Computed values

TiBiAl2O6 (R3), zirconium on the titanium site (Zr(Ti)), substitution level 1/4; r²SCAN; cell length a 5.221 Å; cell parameter along the c axis 13.22 Å; mean distance between the dopant and its 6 nearest neighbours 2.152 Å; change in average atomic volume 0.779 %
Ti2W2C3 (R3m); r²SCAN; cell length a 3.048 Å; cell parameter along the c axis 29.62 Å
Hf2V3Pt (R-3m), palladium on the platinum site (Pd(Pt)), substitution level 1/4; r²SCAN; cell length a 5.080 Å; cell parameter along the c axis 13.10 Å; mean distance between the dopant and its 12 nearest neighbours 2.810 Å; change in average atomic volume 0.029 %
ordered W0.5Mo0.5S2 (P-6m2), tellurium on the sulfur site (Te(S)) (next to 3 Mo), substitution level 1/16; r2SCAN+D3(BJ); cell length a 3.186 Å; cell parameter along the c axis 12.62 Å; mean distance between the dopant and its 3 nearest neighbours 2.691 Å; change in average atomic volume 3.145 %
Pd4Ni5 (I4/mmm); GGA-PBEsol; cell length a 7.754 Å; cell parameter along the c axis 3.705 Å; theoretical density 10.72 g/cm^3; mean NN distance 2.492 Å; mean bond length at the Ni site for 12-fold coordination 2.572 Å
AlB2-type HfB2 (P6/mmm), tellurium on the boron site (Te(B)), substitution level 1/16; r²SCAN; cell length a 3.222 Å; cell parameter along the c axis 3.595 Å; mean distance between the dopant and its 3 nearest neighbours 2.168 Å; change in average atomic volume 9.010 %
CsNaHgF6 (P312); GGA-PBEsol; cell length a 5.902 Å; cell parameter along the c axis 6.229 Å
Co2AlSi2 (P-3m1), Pt substituting for Co, 1 in 12; r²SCAN; cell length a 3.918 Å; cell parameter along the c axis 4.629 Å; mean distance between the dopant and its 11 nearest neighbours 2.564 Å; change in average atomic volume 2.295 %
Nb2Sn3 (Cmce); r²SCAN; cell length a 5.860 Å; b-axis length 20.50 Å; cell parameter along the c axis 7.141 Å; theoretical density 8.394 g/cm^3; mean NN distance 2.846 Å; closest atom–atom distance 2.770 Å
Hf2AlN (R-3m); r²SCAN; cell length a 3.177 Å; cell parameter along the c axis 21.55 Å
ScTaFe4 (F-43m), zirconium on the tantalum site (Zr(Ta)), substitution level 1/4; r²SCAN; cell length a 6.971 Å; mean distance between the dopant and its 16 nearest neighbours 2.947 Å; change in average atomic volume 1.325 %
SnSi5 (Cmc2_1); r²SCAN; cell length a 3.947 Å; b-axis length 11.20 Å; cell parameter along the c axis 12.87 Å